Computed values

ilmenite NaSbO3 (space group R-3)
functional: a fit to the RPA's screening (on r2SCAN's bands)
screening wavenumber: 1.38 Å⁻¹

Si2O3NH (space group R3m, rhombohedral)
functional: a fit to the RPA's screening (on r2SCAN's bands)
screening wavenumber: 1.28 Å⁻¹

Ga2O3 (space group Fddd, orthorhombic)
functional: a fit to the RPA's screening (on r2SCAN's bands)
screening wavenumber: 1.45 Å⁻¹

HgZn2Te3 (space group Cc)
functional: a fit to the RPA's screening (on r2SCAN's bands)
screening wavenumber: 1.16 Å⁻¹

NiAs-type MgSe
functional: a fit to the RPA's screening (on r2SCAN's bands)
screening wavenumber: 1.21 Å⁻¹

La2O2Se (space group I4/mmm)
functional: a fit to the RPA's screening (on r2SCAN's bands)
screening wavenumber: 1.33 Å⁻¹

scheelite-type YAsO4 (space group I41/a)
functional: a fit to the RPA's screening (on r2SCAN's bands)
screening wavenumber: 1.48 Å⁻¹

Zn2Ti3O8 (space group P2_1/c, monoclinic)
functional: a fit to the RPA's screening (on r2SCAN's bands)
screening wavenumber: 1.33 Å⁻¹